Calculated properties

an isolated pair of neutral N and Rh atoms (lowest electronic state found, spin-unrestricted) was studied in scalar-relativistic ωB97M-V (remark: unlike r2SCAN's), where its Nα − Nβ at R = 0.6 Å equals 0.00.
Within scalar-relativistic LDA, the isolated neutral Sc–Lu diatomic system (lowest-energy spin-unrestricted solution found) (remark: unlike r2SCAN's) is found to have a Nα − Nβ at R = 1.6 Å of 0.00, a Nα − Nβ at R = 1.8 Å of 0.00 and a Nα − Nβ at R = 2 Å of 0.00.
Within scalar-relativistic LDA, the isolated neutral Mg–Y diatomic system (lowest-energy spin-unrestricted solution found) (remark: unlike r2SCAN's) is found to have a Nα − Nβ at R = 2.8 Å of 1.
the isolated neutral B–C diatomic system (lowest-energy spin-unrestricted solution found) was studied in scalar-relativistic r²SCAN, where its Nα − Nβ at R = 0.05 Å equals 1, its Nα − Nβ at R = 0.07 Å equals 1, its Nα − Nβ at R = 0.1 Å equals 1, its Nα − Nβ at R = 0.125 Å equals 1, its Nα − Nβ at R = 0.15 Å equals 1 and its Nα − Nβ at R = 0.2 Å equals 1.
Within scalar-relativistic PBE0, an isolated pair of neutral Sb and W atoms (lowest electronic state found, spin-unrestricted) (remark: unlike r2SCAN's) is found to have a Nα − Nβ at R = 0.4 Å of 3.
the isolated neutral Co–Mo diatomic system (lowest-energy spin-unrestricted solution found) was studied in scalar-relativistic LDA (remark: unlike r2SCAN's), where its Nα − Nβ at R = 0.6 Å equals 3.
Within scalar-relativistic MP2, the isolated neutral V–Nb diatomic system (lowest-energy spin-unrestricted solution found) (remark: unlike r2SCAN's) is found to have a Nα − Nβ at R = 1.5 Å of 0.00 and a Nα − Nβ at R = 1.6 Å of 0.00.
Within scalar-relativistic Hartree-Fock, the isolated neutral Sr–Ru diatomic system (lowest-energy spin-unrestricted solution found) (remark: unlike r2SCAN's) is found to have a Nα − Nβ at R = 0.7 Å of 2 and a Nα − Nβ at R = 1.8 Å of 2.
Within scalar-relativistic r²SCAN, an isolated pair of neutral Be and Zn atoms (lowest electronic state found, spin-unrestricted) (remark: spin-contaminated, so the true ground state's may differ) is found to have a Nα − Nβ at R = 1.8 Å of 0.00, a Nα − Nβ at R = 2 Å of 0.00 and a Nα − Nβ at R = 2.2 Å of 0.00.
the isolated neutral Co–Se diatomic system (lowest-energy spin-unrestricted solution found) was studied in scalar-relativistic ωB97M-V (remark: unlike r2SCAN's), where its Nα − Nβ at R = 0.4 Å equals 1 and its Nα − Nβ at R = 1 Å equals 1.
Within scalar-relativistic MP2, the isolated neutral Co–Tc diatomic system (lowest-energy spin-unrestricted solution found) (remark: unlike r2SCAN's) is found to have a Nα − Nβ at R = 0.35 Å of 0.00, a Nα − Nβ at R = 0.6 Å of 2 and a Nα − Nβ at R = 1.6 Å of 0.00.
Within scalar-relativistic r²SCAN, the isolated neutral O–Sb diatomic system (lowest-energy spin-unrestricted solution found) is found to have a Nα − Nβ at R = 1.1 Å of 1, a Nα − Nβ at R = 1.2 Å of 1, a Nα − Nβ at R = 1.3 Å of 1, a Nα − Nβ at R = 1.4 Å of 1, a Nα − Nβ at R = 1.5 Å of 1 and a Nα − Nβ at R = 1.6 Å of 1.
the isolated neutral Li–Mn diatomic system (lowest-energy spin-unrestricted solution found) was studied in scalar-relativistic MP2 (remark: unlike r2SCAN's), where its Nα − Nβ at R = 1.1 Å equals 4, its Nα − Nβ at R = 2 Å equals 6, its Nα − Nβ at R = 2.2 Å equals 6 and its Nα − Nβ at R = 2.4 Å equals 6.
the isolated neutral Na–Kr diatomic system (lowest-energy spin-unrestricted solution found) was studied in scalar-relativistic r²SCAN, where its Nα − Nβ at R = 0.5 Å equals 1, its Nα − Nβ at R = 0.6 Å equals 1, its Nα − Nβ at R = 0.7 Å equals 1, its Nα − Nβ at R = 0.8 Å equals 1, its Nα − Nβ at R = 0.9 Å equals 1 and its Nα − Nβ at R = 1 Å equals 1.
the isolated neutral Be–Hf diatomic system (lowest-energy spin-unrestricted solution found) was studied in scalar-relativistic LDA (remark: unlike r2SCAN's), where its Nα − Nβ at R = 0.25 Å equals 2, its Nα − Nβ at R = 0.3 Å equals 0.00, its Nα − Nβ at R = 1.8 Å equals 2 and its Nα − Nβ at R = 2 Å equals 4.
Within scalar-relativistic r²SCAN, an isolated pair of neutral F and Ir atoms (lowest electronic state found, spin-unrestricted) is found to have a Nα − Nβ at R = 1.1 Å of 2, a Nα − Nβ at R = 1.2 Å of 2, a Nα − Nβ at R = 1.3 Å of 2, a Nα − Nβ at R = 1.4 Å of 2, a Nα − Nβ at R = 1.5 Å of 2 and a Nα − Nβ at R = 1.6 Å of 2.
Within scalar-relativistic r²SCAN, an isolated pair of neutral Ar and Sc atoms (lowest electronic state found, spin-unrestricted) is found to have a Nα − Nβ at R = 2 Å of 1.
Within scalar-relativistic r²SCAN, the isolated neutral K–Ge diatomic system (lowest-energy spin-unrestricted solution found) is found to have a Nα − Nβ at R = 0.2 Å of 3, a Nα − Nβ at R = 0.25 Å of 3, a Nα − Nβ at R = 0.3 Å of 3, a Nα − Nβ at R = 0.35 Å of 1, a Nα − Nβ at R = 0.4 Å of 1 and a Nα − Nβ at R = 0.45 Å of 3.
Within scalar-relativistic r²SCAN, the isolated neutral He–Ag diatomic system (lowest-energy spin-unrestricted solution found) is found to have a Nα − Nβ at R = 0.07 Å of 1, a Nα − Nβ at R = 0.1 Å of 1, a Nα − Nβ at R = 0.125 Å of 1, a Nα − Nβ at R = 0.15 Å of 1, a Nα − Nβ at R = 0.2 Å of 1 and a Nα − Nβ at R = 0.25 Å of 1.
Within scalar-relativistic r²SCAN, the isolated neutral Sb–Cs diatomic system (lowest-energy spin-unrestricted solution found) (remark: spin-contaminated, so the true ground state's may differ) is found to have a Nα − Nβ at R = 0.4 Å of 0.00, a Nα − Nβ at R = 0.6 Å of 0.00 and a Nα − Nβ at R = 0.9 Å of 0.00.
an isolated pair of neutral N and K atoms (lowest electronic state found, spin-unrestricted) was studied in scalar-relativistic MP2 (remark: unlike r2SCAN's), where its Nα − Nβ at R = 0.15 Å equals 0.00, its Nα − Nβ at R = 0.2 Å equals 0.00, its Nα − Nβ at R = 0.25 Å equals 0.00 and its Nα − Nβ at R = 0.3 Å equals 0.00.
an isolated pair of neutral S and W atoms (lowest electronic state found, spin-unrestricted) was studied in scalar-relativistic r²SCAN, where its Nα − Nβ at R = 1.2 Å equals 2 and its Nα − Nβ at R = 2 Å equals 4.
Within scalar-relativistic PBE0, the isolated neutral Co–Ru diatomic system (lowest-energy spin-unrestricted solution found) (remark: unlike r2SCAN's) is found to have a Nα − Nβ at R = 0.6 Å of 1, a Nα − Nβ at R = 0.9 Å of 1 and a Nα − Nβ at R = 1.5 Å of 1.
Within scalar-relativistic r²SCAN, an isolated pair of neutral Rb and Hg atoms (lowest electronic state found, spin-unrestricted) is found to have a Nα − Nβ at R = 1.4 Å of 1, a Nα − Nβ at R = 1.5 Å of 1, a Nα − Nβ at R = 1.6 Å of 1, a Nα − Nβ at R = 1.8 Å of 1, a Nα − Nβ at R = 2 Å of 1 and a Nα − Nβ at R = 2.2 Å of 1.
Within scalar-relativistic r²SCAN, the isolated neutral Kr–Hg diatomic system (lowest-energy spin-unrestricted solution found) is found to have a Nα − Nβ at R = 2.6 Å of 0.00, a Nα − Nβ at R = 2.8 Å of 0.00, a Nα − Nβ at R = 3 Å of 0.00, a Nα − Nβ at R = 3.25 Å of 0.00 and a Nα − Nβ at R = 3.5 Å of 0.00.
Within scalar-relativistic ωB97M-V, the isolated neutral Os–Bi diatomic system (lowest-energy spin-unrestricted solution found) (remark: unlike r2SCAN's) is found to have a Nα − Nβ at R = 0.45 Å of 3.
Within scalar-relativistic r²SCAN, the isolated neutral As–Xe diatomic system (lowest-energy spin-unrestricted solution found) is found to have a Nα − Nβ at R = 1.4 Å of 1, a Nα − Nβ at R = 1.5 Å of 1, a Nα − Nβ at R = 1.6 Å of 1, a Nα − Nβ at R = 1.8 Å of 1, a Nα − Nβ at R = 2 Å of 1 and a Nα − Nβ at R = 2.2 Å of 1.
Within scalar-relativistic r²SCAN, an isolated pair of neutral Cl and Cd atoms (lowest electronic state found, spin-unrestricted) is found to have a Nα − Nβ at R = 2.2 Å of 1.
Within scalar-relativistic LDA, the isolated neutral Zn–Xe diatomic system (lowest-energy spin-unrestricted solution found) (remark: unlike r2SCAN's) is found to have a Nα − Nβ at R = 0.4 Å of 0.00, a Nα − Nβ at R = 0.6 Å of 2 and a Nα − Nβ at R = 0.7 Å of 0.00.
the isolated neutral Ne–Cr diatomic system (lowest-energy spin-unrestricted solution found) was studied in scalar-relativistic r²SCAN, where its Nα − Nβ at R = 2.8 Å equals 6.
Within scalar-relativistic r²SCAN, the isolated neutral Ga–Te diatomic system (lowest-energy spin-unrestricted solution found) (remark: the basis may hold a barely bound electron too tightly) is found to have a Nα − Nβ at R = 0.4 Å of 1.
the isolated neutral Ge–Cs diatomic system (lowest-energy spin-unrestricted solution found) was studied in scalar-relativistic Hartree-Fock (remark: unlike r2SCAN's), where its Nα − Nβ at R = 0.5 Å equals 3, its Nα − Nβ at R = 0.8 Å equals 3 and its Nα − Nβ at R = 2.4 Å equals 3.